With r²SCAN, we obtain for a S dopant on an O site paired with a La dopant on a Hf site in baddeleyite-type HfO2 (charge state -1, at the O site coordinated by 3 Hf at 2.04–2.14 Å) an average Bader charge of 2 O atoms 2.3 Å from the defect center (lower-valued of 2 types at that distance) of -1.34 e, an O QTAIM charge (single atom, 2.3 Å from the defect centre, higher-valued of 2 site types there) of -1.29 e, a Bader effective charge of an individual Hf atom at a distance of 2.7 Å from the defect center of 2.54 e, a Bader effective charge of an individual O atom at a distance of 2.8 Å from the defect center of -1.29 e, a Bader effective charge of an individual Hf atom at a distance of 2.8 Å from the defect center of 2.53 e and a Bader effective charge of an individual O atom at a distance of 3.0 Å from the defect center of -1.29 e.
With r²SCAN, we obtain for La on Hf's site next to interstitial H in HfZrO4 (Pc) (polar orthorhombic phase, Hf and Zr in alternate (001) planes, charge 0, atom: O with 1 H at 0.98 Å, 1 Hf at 2.11 Å, 1 Zr at 2.28 Å and 1 La at 2.46 Å, 1.0 Å from the defect) a ground-state Bader charge of O of -1.36 e and a Δq_Bader(O) relative to the pristine bulk of -0.04 e.